Calculated properties

## CoGa3Y2 (Cm), fixed Y2CoSn3 cell
DFT-LDA results
electronic DOS in a window of about ±0.2 eV centered on the Fermi energy: 0.870 states/eV per atom

## half-Heusler RhSbTi
RPA@r2SCAN results
formation energy: -0.9 eV/atom

## CsRbSeTe (P3m1)
HSE results
formation energy: -1.0 eV/atom

## K2YTlI6 (R3)
HSE results
calculated E_g (direct): 4.037 eV

## Cl3Cs2IMg (Immm)
PBEsol+D3(BJ) results
calculated band-gap energy: 4.0 eV

## GeLi2PbS4 (I-42m)
MS0 results
volume per atom: 21 A^3/atom

## Si4TaTe4Zr3 (I4mm)
SCAN+rVV10 results
electronic DOS in a window of about ±0.4 eV centered on the Fermi energy: 0.276 states/eV per atom

## Ba2MgS3 (P-3m1)
PET-OMat-S (machine-learned potential) results
K_0: 48 GPa

## Cl6Cs2RbRh (Fm-3m)
GGA-PBEsol results
orientationally averaged electronic relative permittivity ε_r,∞: 3.173
zero-frequency electronic refractive index (directional average): 1.781
birefringence (n_e − n_o): 0.000

## B19 PdTi, [001]–[100] shear strain: +2.25%
HSE results
lowest zone-centre optic mode frequency (negative when imaginary): 81.79 1/cm

## Cd3SeTe2 (I-4m2)
GGA-PBEsol results
volume per atom: 32 A^3/atom

## Ga2SSe2 (Cm)
GGA-PBEsol results
formation energy: -0.6 eV/atom

## Ni2Si2Y (I4/mmm)
HSE12s results
calculated band-gap energy: 0.0 eV

## zincite (OZn), +1% [1-100] uniaxial strain
HISS results
calculated E_g (direct): 3.458 eV
strain-induced change in total energy: 0.523 meV/atom
axial stress under uniaxial loading (tensile positive): 1.446 GPa
experiment: unstrained OZn (wurtzite, P63mc): band gap = 3.37 eV (bulk)

## AgCN (P6mm)
optB86b-vdW results
remark: doubtful: it relaxed to a cell whose proportions differ from the given one's by over 8%
calculated band-gap energy: 1.5 eV

## K4SeTe (R-3m)
GGA-PBEsol results
formation energy: -1.0 eV/atom